Formula	Symmetry	Case	Method	Remark	Surface energy [J/m2]	measured
O3-NaO$_{2}$Rh(11$\bar{2}$0) surface	-	4.7 Å film	SevenNet-0+D3(BJ) (machine-learned potential)	-	1.59	-
AuScO2	P63/mmc	(10-10) surface, 13.9 Å film	WC	doubtful: it includes the strain energy of another functional's geometry	0.92	-
ordered W$_{0.6}$Mo$_{0.4}$Si$_{2}$(100) surface	#12	8.3 Å film	LDA (VWN)	doubtful: it includes the strain energy of another functional's geometry	2.75	-
NiPdSi$_{2}$(100) surface	#31	5.1 Å film	PBE	-	1.41	-
rutile-type O$_{2}$Si(110) surface	-	15.0 Å film	r2SCAN	doubtful: it includes the strain energy of another functional's geometry	1.45	O2Si (amorphous): mean surface energy 0.26 J/m² (296 K, total surface energy (enthalpy), heat of solution)
MoP(11$\bar{2}$0) surface	#187	9.7 Å film	PBEsol	doubtful: it includes the strain energy of another functional's geometry	2.70	-
AuBi$_{2}$(111) surface	#225	12.3 Å film	PBE	-	0.42	-
Se$_{2}$Sn(110) surface	#122	10.2 Å film	r²SCAN+rVV10	doubtful: it includes the strain energy of another functional's geometry	0.64	-
In2Ga3As5	R3m	(11-20) surface, 4.1 Å film	r2SCAN	doubtful: it includes the strain energy of another functional's geometry	0.48	-
O$_{5}$Ta$_{2}$(110) surface	#65	11.1 Å film	PBE	doubtful: it includes the strain energy of another functional's geometry	0.59	-
bcc Fe	Im-3m	(110) surface, 17.7 Å film	MEAM (force field)	-	2.35	Fe (Im-3m): mean surface energy 1.95 J/m²
Al$_{2}$As$_{2}$InSb(100) surface	#44	8.4 Å film	PBEsol	-	0.61	-
half-Heusler BiNiY(110) surface	#216	13.5 Å film	PW91	doubtful: it includes the strain energy of another functional's geometry	1.09	-
wurtzite HgTe	P63mc	(10-10) surface, 4.0 Å film	revPBE	doubtful: it includes the strain energy of another functional's geometry	-0.02	-
InGaSTe	Pmn21	(100) surface, 4.1 Å film	PBEsol	-	0.18	-
MoRu(11$\bar{2}$0) surface	#187	8.3 Å film	PBE	-	2.61	-